Calculated properties

r²SCAN predicts that BaSb2O6 (space group P-31m) has an electronic permittivity of 3.24, a lowest optical vibration at Γ of 92 cm⁻¹ and a highest vibration at Γ, with the longitudinal shift of 681 cm⁻¹.
r²SCAN predicts that Sr2ZrTeO6 (space group C2/m) has an electronic permittivity of 5.35, a lowest optical vibration at Γ of -180 cm⁻¹ and a highest vibration at Γ, with the longitudinal shift of 708 cm⁻¹.
r²SCAN gives Be(SeCN)2 (space group Fdd2) an electronic permittivity of 3.01.
r²SCAN gives NaAlO2 (space group Fd-3m) an electronic permittivity of 2.41, a lowest optical vibration at Γ of -231 cm⁻¹ and a highest vibration at Γ, with the longitudinal shift of 1054 cm⁻¹.
r²SCAN predicts that Na3LuF6 (space group P21/c) has an electronic permittivity of 2.05, a lowest optical vibration at Γ of 39 cm⁻¹ and a highest vibration at Γ, with the longitudinal shift of 478 cm⁻¹.
r²SCAN predicts that B-V2O5 has an electronic permittivity of 7.94, a lowest optical vibration of 103 cm⁻¹, a highest vibration at Γ, with the longitudinal shift of 1008 cm⁻¹, a largest principal refractive index of 3.23 and a largest principal Born charge of V of 8.91 e. When V2O5 (Pmmn) is measured, the electronic permittivity is 4.
r²SCAN gives KPt2S3 (space group R-3m) an electronic permittivity of 7.54, a lowest optical vibration at Γ of 50 cm⁻¹ and a highest vibration at Γ, with the longitudinal shift of 353 cm⁻¹.
r²SCAN gives ScTeCl (space group Pmmn) an electronic permittivity of 6.97.